Computed values

tungsten at the coincidence-lattice interface between the (111) face of Rh and the (0001) face of Ti, one solute atom per 1.00 nm², matched at 16:13 surface cells, rotated by 13.9°, Ti strained by 1.6% and 1.6%
functional: r2SCAN
remark: not checked against measurements; an idealized interface, with no sites tried inside the Ti; the conductor would break within itself first
solute segregation energy from a bulk Rh substitutional site to the Ti fracture surface (negative = favourable): 3.84 eV

clean (110) surface of In₀.₅Ga₀.₅As, Cl atom (bonded to Mo) of intact adsorbed MoO2Cl2, coverage 0.69 per nm²
functional: PBEsol ΔSCF on r2SCAN+rVV10 geometries
remark: not checked against measurements; the alloy is an ordered stand-in; less sure, as electrons probably drifted into a level that the hole pulls down
Cl 2p3/2 XPS chemical shift referenced to the Cl atom bonded to Mo in the free MoO₂Cl₂ molecule: -3.09 eV

monoclinic ZrO₂ (P2₁/c), Os atom occupying a Zr lattice site, charge -1, spin 1/2, about C1 symmetry, nucleus: O with 3 Zr at 2.14 to 2.29 Å and 1 Os at 2.21 Å, 2.21 Å from the atom with the most spin
functional: PBEsol on HSE06 geometries
¹⁷O Fermi contact term: -4.76 MHz
electron–nuclear dipolar coupling constant T for ¹⁷O (A∥ = A_iso + 2T): -2.61 MHz
¹⁷O nuclear quadrupole coupling e²Qq/h: -2.61 MHz
N↑ − N↓ in the atom's Voronoi cell: 0.020 electrons

near-interface N dangling bond with two Si back bonds for Si₃N₄ on polar-oriented GaN, 2.4 Å into the amorphous Si3N4 from interface 2, the N face, (000-1), of GaN against Si3N4, total charge +1, reaction: N-H + H on an anion → bare N + H2
functional: HSE06
remark: one path at one site in one model; the atom ends bonded to another, not bare; HSE06 and r2SCAN have different tops; not checked against measurements
reverse activation energy: 1.04 eV